Computed values

1. alpha-lithium aluminate, under an applied pressure of 6 GPa: LDA (VWN) orientationally averaged effective hole mass (harmonic average) 1.674 m_0
2. Ti₄CN₃ [Pm3̄m, No. 221]: PET-OMat-S (machine-learned potential) compression modulus 265 GPa
3. Heusler MnCo₂Sb: PBEsol avg. Fermi velocity vF 3.526 10⁵ m/s, shear modulus (VRH average) 75.79 GPa, VRH Young's modulus 199.2 GPa, elastic stiffness coefficient c11 237.5 GPa, elastic stiffness coefficient c12 149.8 GPa, elastic stiffness coefficient c44 109.3 GPa
4. TaWAl₆ [P4/mmm, No. 123]: EAM (force field) average volume per atom 16.8 Å³/atom
5. water (H₂O) [P4₂nm, No. 102], uniaxial strain ε = +3.6% along [001]: GLLB-SC (remark: doubtful) orientationally averaged effective hole mass (harmonic average) 2.623 m_0
6. Hf₃NbSe₈ [C2/m, No. 12]: PBE (remark: doubtful: it includes the strain energy of another functional's geometry) E_f -1.00 eV/atom
7. ordered Al₀.₅Ga₀.₅P [P4̄m2, No. 115], under uniaxial strain of -2.25% in the [110] direction, other dimensions fixed: PBE mean NN distance 2.366 Å, minimum first-shell distance around Al 2.364 Å, longest center-to-vertex distance in the Al coordination polyhedron 2.364 Å
8. ordered Hf₀.₂₅Ti₀.₇₅Si₀.₅Ge₀.₅ [Pm, No. 6], under uniaxial strain of -3.6% in the [100] direction, other dimensions fixed: PBE DOS within ~0.2 eV of EF 0.280 states/eV per atom, energy relative to the unstrained structure 19.44 meV atom⁻¹, uniaxial stress (+ tensile, − compressive) -10.98 GPa
9. bismuth chloride (BiCl₃), isolated sheet: rSCAN IP 8.05 eV
10. 4H diamond (C) [P63/mmc]: MEAM (force field) shear modulus (VRH average) 298.8 GPa, VRH Young's modulus 732.1 GPa, elastic stiffness coefficient c11 895.1 GPa, elastic stiffness coefficient c12 352.6 GPa, elastic stiffness coefficient c13 44.27 GPa, elastic stiffness coefficient c33 1327 GPa [experiment: C (diamond, Fd-3m): shear modulus = 536 GPa (Voigt average of single-crystal constants), Young's modulus = 1200 GPa (natural diamond)]
11. InAl4GaN6 [P3m1], +3% biaxial strain in the (10-10) plane: PBE orientationally averaged effective hole mass (harmonic average) 0.702 m_0
12. La₂CdS₄ [I4̄2d, No. 122]: PET-OMAD-S (machine-learned potential) average volume per atom 22.6 Å³/atom
13. silica (SiO₂) [P6₂22, No. 180], (101̄0) in-plane biaxial strain of +3%, no out-of-plane cell relaxation: GLLB-SC (remark: doubtful) orientationally averaged effective hole mass (harmonic average) 3.468 m_0
14. MoW3Se8, sheet: PBEsol (remark: doubtful) conduction-band effective mass 0.84 m_0
15. BaPtSi3 [I4mm], -1.5% uniaxial strain along [001]: PBEsol DOS within ~0.2 eV of EF 0.343 states/eV per atom, energy relative to the unstrained structure 2.067 meV atom⁻¹, uniaxial stress (+ tensile, − compressive) -2.057 GPa
16. MoCo₂ [Fd3̄m, No. 227], under uniaxial strain of +1.5% in the [001] direction, other dimensions fixed: PBEsol mean NN distance 2.449 Å, minimum first-shell distance around Mo 2.717 Å, longest center-to-vertex distance in the Mo coordination polyhedron 2.849 Å
17. BiAsTa₂O₄S₄, isolated sheet, same cell size and shape as BiPTa₂O₄S₄: PBEsol conduction-band effective mass 0.53 m_0
18. chalcopyrite copper gallium telluride, biaxially strained by -1.6% in the (001) plane: PBE average volume per atom 27.8 Å³/atom
19. Hf2TiSiO8 [I-4m2]: HSE06 computed direct gap Eg,dir 5.551 eV
20. HfV₃Si₃Ge [Pm, No. 6]: PET-OMat-S (machine-learned potential) compression modulus 157 GPa
21. Mg₂Ni [I4/mcm, No. 140]: vdW-DF-C09 (remark: doubtful: it includes the strain energy of another functional's geometry) E_f -0.12 eV/atom [experiment: Mg2Ni (P6222): formation enthalpy = -51.9 kJ/mol]
22. CoRu₃Ni₂Si₃ [I4̄m2, No. 119]: AM05 DOS within ~0.2 eV of EF 1.168 states/eV per atom, spin polarization P close to the Fermi level -16.79 %, largest atomic spin magnetic moment 0.767 μB
23. Be₃CS [P3m1, No. 156]: PET-MAD-S 1.6+D3(BJ) (machine-learned potential) (remark: doubtful: it relaxed to a cell whose proportions differ from the given one's by over 8%; without LO-TO splitting) maximum zone-center phonon frequency (no LO-TO splitting) 791 cm^-1
24. NaSnP [P6₃mc, No. 186]: AM05 orientationally averaged effective hole mass (harmonic average) 0.474 m_0
25. In₂GaP₃ [Cmc2₁, No. 36]: PET-OMat-S+D3(BJ) (machine-learned potential) average volume per atom 23.6 Å³/atom
26. TaWS₂Se₂, isolated sheet: PBEsol E_f -0.83 eV/atom
27. Nb₆HgSn [Pm3̄, No. 200]: MACE-MPA-0 (machine-learned potential) average volume per atom 18.9 Å³/atom
28. PbGeSi₂O₈ [P3m1, No. 156]: SCAN (remark: doubtful: it includes the strain energy of another functional's geometry) E_f -1.87 eV/atom
29. Hf₂Ta₃Nb₂C₇ [I4mm, No. 107], biaxially strained by +1% in the (001) plane: PBEsol average volume per atom 11.5 Å³/atom
30. fcc copper: PBEsol isotropic Poisson ratio (VRH) 0.341, aggregate compressional wave velocity VP 5.111 km s⁻¹, aggregate shear-wave velocity VS 2.511 km s⁻¹, elastic Debye temperature θD 373.5 K [experiment: Poisson's ratio = 0.33 (fcc, polycrystal), longitudinal speed of sound = 4759 m/s (fcc, bulk waves), transverse speed of sound = 2.325 km/s (fcc), Debye temperature = 343 K (fcc)]
31. tausonite (strontium titanate), biaxially strained by -4.5% in the (111) plane: GLLB-SC orientationally averaged effective hole mass (harmonic average) 1.543 m_0
32. LaAgSTe [P2₁/c, No. 14], biaxially strained by -0.8% in the (010) plane: LDA computed bandgap 0.49 eV